{"compound": "a-SiO₂ (4.1 OH/nm²)", "system": "reaction O-H* + O-Zr(NEt2)3* → (O)2Zr(NEt2)2* + HNEt2 (later ligand exchange; following O-H* + Zr(NEt2)4 → O-Zr(NEt2)3* + HNEt2; the grafted Zr is bonded to one O of the surface), 1.45 nm² supercell", "method": "rev-vdW-DF2//r2SCAN+rVV10", "remark": "r2SCAN+rVV10 missed its lab check on barriers; may be largely strain; one patch of a glass that a learned potential made", "barrier height ΔE‡ [eV]": 0.08, "ΔE‡_rev (adsorbed products → TS) [eV]": 0.62, "overall barrier for reaction and desorption, taken as the largest uphill energy difference from any earlier to any later state [eV]": 0.44}